{"compound": "low-density a-InGaZnO4 (ρ = 5.24 g/cm³)", "system": "O atom (bonded to 1 In, 1 Ga and 1 Zn at 1.79 to 2.06 Å), defect-free, melt-quenched sample 5", "method": "LAK on r2SCAN geometries", "remark": "such values missed their lab check; a learned potential made the glass; the sign means little, as η is near 1", "quadrupole coupling C_Q of ¹⁷O [MHz]": -3.70}